{"formula": "zinc-blende GaP", "sg": "F-43m", "case": "Cd on Ga's site next to N on P's site, charge -1, atom: Ga with 1 N at 1.99 Å and 3 P at 2.39 to 2.42 Å, 2.0 Å from the defect", "xc": "r²SCAN ΔSCF", "remark": "such values missed their lab check, which had only other elements; one k-point can split like atoms by about 0.3 eV", "ΔE_B(Ga 2p) relative to the perfect crystal [eV]": -0.15, "initial-state Ga 2p binding-energy shift with respect to the pristine crystal [eV]": -0.30, "ΔE_B(Ga 2p) due to final-state effects (vs. the pristine host) [eV]": 0.15}
{"formula": "a-InGaZnO (In:Ga:Zn = 1:4:1)", "case": "Ga atom (bonded to 4 O and 1 H; to 4 O without the defect; 1.92 Å from the defect) at an O vacancy holding one H (charge -1; as H on metal; the missing O was bonded to 1 In and 2 Ga; nearest metals In at 1.8 Å, Ga at 1.8 Å, Ga at 2.4 Å, Ga at 3.2 Å and Ga at 3.3 Å)", "xc": "r2SCAN", "remark": "not checked against measurements; a learned potential made the glass; metals trap two of the electrons, and in HSE06 such forms are almost never as stable as charge +1; without the cell's charged background, about 0.2 eV higher per unit of positive charge; with the core hole its sign may differ", "initial-state Ga 1s core-level shift (CLS) from the mean Ga binding energy in the defect-free film [eV]": 0.00, "change in the atom's initial-state Ga 1s binding energy on introducing the defect [eV]": -0.06}
{"formula": "monoclinic HfO₂", "case": "O monovacancy next to Hf-site Si, on the O site with 3 Hf neighbours at a mean 2.08 Å, net spin 0 μB at charge 0 and 1 μB at charge -1", "xc": "HISS", "ΔQ in the one-dimensional configuration coordinate diagram (0/-1) [amu^½ Å]": 5.55, "maximum displacement of any atom between the q = 0 and q = -1 geometries [Å]": 0.65}
{"formula": "gaseous VCl3(OtBu)", "case": "name: (tert-butoxo)trichlorovanadium", "xc": "ωB97M-V//ωB97X-D3(BJ)", "V(3d) character of the hole left by vertical ionisation [%]": 68, "Cl(3p) character of the hole left by vertical ionisation [%]": 23, "fraction of the orbital vacated by vertical ionization not spanned by the occupied free-atom shells [%]": 4, "hole-orbital RMS radius (vertical ionisation) [Å]": 1.4}